Simulation summary

compound	space group	case	method	average volume per atom [Å^3/atom]
Hf3TiRh2	#123	-	DFT-r2SCAN	17.9
SrCaRu2Ge2	#99	-	DFT-PBEsol	21.4
Rh5Ni	#123	-1% uniaxial deformation along [001]	r2SCAN-L	13.5
ZrOSe	#129	-	DFT-r2SCAN	15.0
NaScS2	#160	-	DFT-PBEsol	20.0
CoCu	Pm-3m	-	EAM (force field)	11.7
Nb4C2SeSTe2	Cm	+1% biaxial strain in the (100) plane	r2SCAN+D3(BJ)	18.2
K2NaCuF6	#225	-	HISS	13.9